Computed values

We ran PET-OMat-S (machine-learned potential) on Cu2HgTiSe4 (I-42m) and found that its bulk modulus is 59 GPa.
When AgMgZr4 (P4/mmm) is calculated with GGA-PBEsol, the bulk modulus is 74 GPa.
We ran GGA-PBEsol on La2MgO6Si (R-3) and found that its bulk modulus is 176 GPa.
When IrRbS2 (R3m) is calculated with GGA-PBEsol, the bulk modulus is 77 GPa.
When Nb4MoSi (Cmmm) is calculated with GGA-PBEsol, the bulk modulus is 198 GPa.
We ran GGA-PBEsol on CHf2Zn (P63/mmc) and found that its bulk modulus is 132 GPa.
We ran r²SCAN on CFLuN2 (Cmcm) and found that its bulk modulus is 100 GPa.
We ran PET-MAD-S 1.6 (machine-learned potential) on Ag2AlBaMg (I-4m2) and found that its bulk modulus is 47 GPa.
We ran GGA-PBEsol on Ni3YZn2 (P6/mmm) and found that its bulk modulus is 138 GPa.
We ran GGA-PBEsol on Pd2PtTe6 (R-3) and found that its bulk modulus is 69 GPa.
We ran MACE-MPA-0+D3(BJ) (machine-learned potential) on Mo2SSe2Te (R3m) and found that its bulk modulus is 59 GPa.
We ran PET-OMat-S (machine-learned potential) on As2S6Sn3 (P-3) and found that its bulk modulus is 34 GPa.
We ran SevenNet-l3i5 (machine-learned potential) on Ba2Co3Cu2Ir (Pm) and found that its bulk modulus is 74 GPa.
We ran GGA-PBEsol on Mg3Se2Te2Zn (Amm2) and found that its bulk modulus is 44 GPa.
When Cd2Sn2As2PSb (C2) is calculated with PET-OMAD-S (machine-learned potential), the bulk modulus is 53 GPa.
We ran r2SCAN+rVV10 on BrGaHg (P3m1) and found that its bulk modulus is 20 GPa.
When BaBiLi (P63/mmc) is calculated with PET-MAD-S 1.6 (machine-learned potential), the bulk modulus is 25 GPa.
We ran GGA-PBEsol on Ba4SrAu2S7O (Cm) and found that its bulk modulus is 43 GPa.
When Ni2Ti (Cmcm) is calculated with GGA-PBEsol, the bulk modulus is 193 GPa.
When GeNb2Ni2Si (Imma) is calculated with GGA-PBEsol, the bulk modulus is 212 GPa.
When Mo2N5W3 (P-6m2) is calculated with PET-MAD-S 1.6 (machine-learned potential), the bulk modulus is 317 GPa.
When AuCl3Cs4 (Pm-3m) is calculated with GGA-PBEsol, the bulk modulus is 14 GPa.
We ran GGA-PBEsol on GeTa2V3 (R-3m) and found that its bulk modulus is 206 GPa.
We ran GGA-PBEsol on BeMg3SeTe3 (Pmm2) and found that its bulk modulus is 44 GPa.
We ran HSE on Au2HfZr3 (P4mm) and found that its bulk modulus is 130 GPa.
When MgS3Zn2 (P3m1) is calculated with PET-OMAD-S (machine-learned potential), the bulk modulus is 68 GPa.
When Mo2S3Te (Pm) is calculated with rVV10, the bulk modulus is 50 GPa.
When Mg5STe4 (I-4) is calculated with HSE, the bulk modulus is 41 GPa.
We ran HSE on CCa2GeOs2Si (Cm) and found that its bulk modulus is 102 GPa.
When AgIr2Mg3 (P4/mmm) is calculated with SevenNet-l3i5 (machine-learned potential), the bulk modulus is 99 GPa.
When BrCa2I5K2 (Amm2) is calculated with PET-OMat-S+D3(BJ) (machine-learned potential), the bulk modulus is 18 GPa.
We ran MACE-MPA-0 (machine-learned potential) on VAu (P4/mmm) and found that its bulk modulus is 159 GPa.